Computed values

Task: estimate the PBE result for the (110) titanium nitride surface (4.5 Å film).
Answer: density of states within about 0.2 eV of the Fermi level 0.569 states/eV per atom